Simulation summary

[PBE+D3(BJ)] AlBNSb [R3m, No. 160]: density of states within about 0.2 eV of the Fermi energy = 0.143 states/eV per atom, polycrystalline shear modulus in the Voigt-Reuss-Hill approximation = 60.61 GPa, aggregate Young's modulus Y (VRH) = 154.2 GPa, C11 = 214.0 GPa, C12 = 63.99 GPa, C13 = 49.77 GPa
[WC] MgFeClBr3, sheet: density of states within about 0.2 eV of the Fermi energy = 0.645 states/eV per atom, spin polarization near the Fermi level = -100 %, maximum local spin moment = 3.424 Bohr magnetons
[WC] Ga2AlNAs2 [P3m1, No. 156]: density of states within about 0.2 eV of the Fermi energy = 0.074 states/eV per atom
[PBEsol] Fe3Al [Fm-3m]: density of states within about 0.2 eV of the Fermi energy = 0.885 states/eV per atom, Fermi-surface average of vF = 2.525 10⁵ m/s, spin polarization near the Fermi level = -46.84 %, maximum local spin moment = 2.397 Bohr magnetons; vs observed: ordered moment = 2.14 μB (for Fe, Fe I site)
[rSCAN] TaWC2 [Pmm2, No. 25], (001) biaxial strain, ε∥ = +2%, ε⊥ = 0: density of states within about 0.2 eV of the Fermi energy = 0.628 states/eV per atom, Fermi-surface average of vF = 3.637 10⁵ m/s
[revPBE] NbMoO5 [I4mm, No. 107]: density of states within about 0.2 eV of the Fermi energy = 0.293 states/eV per atom
[PBEsol] IrO2 [P42/mnm, No. 136], uniaxial strain ∥ [001]: -4.5%, transverse dimensions constant: density of states within about 0.2 eV of the Fermi energy = 0.443 states/eV per atom, energy difference ΔE with respect to the unstrained lattice = 46.54 meV atom⁻¹, stress along the uniaxial loading direction (positive for tension) = -31.82 GPa
[PW91] WHfO4 [Cmmm, No. 65]: density of states within about 0.2 eV of the Fermi energy = 0.753 states/eV per atom
[PBEsol] LiAlPI [P63mc], +2% biaxial strain in the (0001) plane, other dimensions held (remark: doubtful): density of states within about 0.2 eV of the Fermi energy = 0.166 states/eV per atom
[r2SCAN+rVV10] MoReTe4 [P-6m2, No. 187]: density of states within about 0.2 eV of the Fermi energy = 0.318 states/eV per atom, spin polarization near the Fermi level = 78.26 %, maximum local spin moment = 1.002 Bohr magnetons
[PBE] rock-salt ScAs [Fm-3m]: density of states within about 0.2 eV of the Fermi energy = 0.136 states/eV per atom, polycrystalline shear modulus in the Voigt-Reuss-Hill approximation = 54.22 GPa, aggregate Young's modulus Y (VRH) = 134.4 GPa, C11 = 192.3 GPa, C12 = 32.62 GPa, C44 = 41.65 GPa
[LDA] delta-NiIn [Pm-3m, No. 221]: density of states within about 0.2 eV of the Fermi energy = 0.473 states/eV per atom, Fermi-surface average of vF = 7.074 10⁵ m/s
[PBE] NbN [P63mc, No. 186]: density of states within about 0.2 eV of the Fermi energy = 0.298 states/eV per atom, Fermi-surface average of vF = 3.187 10⁵ m/s
[PBEsol] ErGa2 [P6/mmm]: density of states within about 0.2 eV of the Fermi energy = 1.825 states/eV per atom, Fermi-surface average of vF = 1.629 10⁵ m/s, spin polarization near the Fermi level = -73.94 %, maximum local spin moment = 2.487 Bohr magnetons
[PBE+D3(BJ)] VPtS2Se2 [Pm, No. 6] (remark: doubtful): density of states within about 0.2 eV of the Fermi energy = 0.285 states/eV per atom, spin polarization near the Fermi level = 57.04 %
[PBEsol] V2Se5 [Cmmm, No. 65] (remark: doubtful): density of states within about 0.2 eV of the Fermi energy = 0.480 states/eV per atom, spin polarization near the Fermi level = 1.44 %
[LDA] AuCu3-type ScIn3 [Pm-3m, No. 221]: density of states within about 0.2 eV of the Fermi energy = 0.485 states/eV per atom
[PBE] Sm3InN [Pm-3m, No. 221], [001] axis strained uniaxially by +1.5%: density of states within about 0.2 eV of the Fermi energy = 3.988 states/eV per atom, spin polarization near the Fermi level = 75.44 %, maximum local spin moment = 5.421 Bohr magnetons, energy difference ΔE with respect to the unstrained lattice = 1.225 meV atom⁻¹, stress along the uniaxial loading direction (positive for tension) = 1.117 GPa
[PW91+SOC] CuSiSb2 [P4/mmm, No. 123], under 6 GPa: density of states within about 0.2 eV of the Fermi energy = 0.499 states/eV per atom
[r2SCAN] MoP [P-6m2, No. 187], biaxially strained by -0.5% in the (0001) plane: density of states within about 0.2 eV of the Fermi energy = 0.360 states/eV per atom, Fermi-surface average of vF = 6.577 10⁵ m/s, energy difference ΔE with respect to the unstrained lattice = 0.955 meV atom⁻¹, mean in-plane stress σ∥ (positive = tensile) = -2.048 GPa
[PBE] LaLuGa2S6 [P4/mmm, No. 123]: density of states within about 0.2 eV of the Fermi energy = 0.249 states/eV per atom
[PBE] Zr2TaNb2N5 [R3m, No. 160], biaxially strained by -2.25% in the (0001) plane: density of states within about 0.2 eV of the Fermi energy = 0.414 states/eV per atom
[PBEsol] ZrNb2IrSi4 [Pm, No. 6]: density of states within about 0.2 eV of the Fermi energy = 0.442 states/eV per atom
[PBE] β-NiMn: density of states within about 0.2 eV of the Fermi energy = 0.758 states/eV per atom, Fermi-surface average of vF = 3.590 10⁵ m/s, spin polarization near the Fermi level = -57.98 %, maximum local spin moment = 3.547 Bohr magnetons
[PBE] δ-WN [P-6m2, No. 187]: density of states within about 0.2 eV of the Fermi energy = 0.522 states/eV per atom, Fermi-surface average of vF = 6.949 10⁵ m/s, polycrystalline shear modulus in the Voigt-Reuss-Hill approximation = 167.7 GPa, aggregate Young's modulus Y (VRH) = 438.1 GPa, C11 = 647.0 GPa, C12 = 192.2 GPa; vs observed: WN (phase not stated): Young's modulus = 390 GPa (single crystal)
[LDA (VWN)] Zr3TiN4 [P4/mmm, No. 123], biaxially strained by -0.75% in the (001) plane: density of states within about 0.2 eV of the Fermi energy = 0.378 states/eV per atom
[r2SCAN] ZrWGe2 [Immm, No. 71]: density of states within about 0.2 eV of the Fermi energy = 0.482 states/eV per atom, Fermi-surface average of vF = 6.220 10⁵ m/s
[PBE] Ta2NbC3 [Immm, No. 71]: density of states within about 0.2 eV of the Fermi energy = 0.314 states/eV per atom
[WC] VGa3 [Pm-3n, No. 223], under 20 GPa (remark: not the ground state): density of states within about 0.2 eV of the Fermi energy = 0.782 states/eV per atom, spin polarization near the Fermi level = 58.96 %, maximum local spin moment = 0.418 Bohr magnetons
[PBEsol] NbOTe [Cmmm, No. 65]: density of states within about 0.2 eV of the Fermi energy = 0.729 states/eV per atom
[LDA] As3Se2S [P-3m1, No. 164]: density of states within about 0.2 eV of the Fermi energy = 0.549 states/eV per atom
[r2SCAN+rVV10] LaNi2Ge2 [I4/mmm]: density of states within about 0.2 eV of the Fermi energy = 0.761 states/eV per atom